DFT (r2SCAN) gives a (110)-oriented Ni surface in Fm$\bar{3}$m (d$_{slab}$ = 18.4 Å) a D(E) averaged from about 0.2 eV below to about 0.2 eV above E$_{F}$ of 1.197 states/eV per atom, a spin polarization near E$_{F}$ of -74.06 % and a highest spin moment of any atom of 0.909 Bohr magnetons.